Computed values

When In6TeO12 (R-3) is calculated with DFT (PBEsol), the strong-absorption edge at α = 10 × 10⁴ cm⁻¹ is 3.016 eV, the reflectivity at 589 nm is 17.00 %, the refractive index at 589 nm is 2.393, the extinction coefficient k at 589 nm is 0.142, the refractive index at 193 nm is 2.185 and the extinction coefficient k at 193 nm is 0.634.
When Sr2Sc2Ag2TeSe5 (Cm) is calculated with DFT (r2SCAN), the strong-absorption edge at α = 10 × 10⁴ cm⁻¹ is 2.300 eV, the reflectivity at 589 nm is 29.49 %, the refractive index at 589 nm is 3.369, the extinction coefficient k at 589 nm is 0.155, the refractive index at 193 nm is 1.909 and the extinction coefficient k at 193 nm is 1.766.
We ran DFT (PBEsol) on Cu2SiSeTe2 (Cmc21) and found that its strong-absorption edge at α = 10 × 10⁴ cm⁻¹ is 1.031 eV, its reflectivity at 589 nm is 38.34 %, its refractive index at 589 nm is 3.709, its extinction coefficient k at 589 nm is 1.373, its refractive index at 193 nm is 1.821 and its extinction coefficient k at 193 nm is 2.330.
We ran TM on OsGe (P213) and found that its strong-absorption edge at α = 10 × 10⁴ cm⁻¹ is 0.855 eV, its reflectivity at 589 nm is 51.02 %, its refractive index at 589 nm is 4.695, its extinction coefficient k at 589 nm is 2.430, its refractive index at 193 nm is 2.870 and its extinction coefficient k at 193 nm is 2.984.
When LiRhSe2 (P-3m1) is calculated with SCAN, the strong-absorption edge at α = 10 × 10⁴ cm⁻¹ is 1.244 eV, the reflectivity at 589 nm is 45.60 %, the extinction coefficient k at 589 nm is 2.084 and the refractive index at 193 nm is 2.179.
When InSb2O4Br (P4/mmm) is calculated with HSE12, the strong-absorption edge at α = 10 × 10⁴ cm⁻¹ is 3.850 eV, the reflectivity at 589 nm is 17.46 %, the refractive index at 589 nm is 2.435, the extinction coefficient k at 589 nm is 0.000, the refractive index at 193 nm is 3.011 and the extinction coefficient k at 193 nm is 1.886.
We ran hybrid DFT (HSE06) on FeOs3In12 (Amm2) and found that its strong-absorption edge at α = 10 × 10⁴ cm⁻¹ is 1.459 eV, its reflectivity at 589 nm is 43.50 %, its refractive index at 589 nm is 4.534, its extinction coefficient k at 589 nm is 1.215, its refractive index at 193 nm is 1.163 and its extinction coefficient k at 193 nm is 2.840.
We ran PBEsol+D3(BJ) on CsHg2TlSe4 (I222) and found that its strong-absorption edge at α = 10 × 10⁴ cm⁻¹ is 1.938 eV, its reflectivity at 589 nm is 37.58 %, its refractive index at 589 nm is 3.887, its extinction coefficient k at 589 nm is 1.014, its refractive index at 193 nm is 1.718 and its extinction coefficient k at 193 nm is 1.569.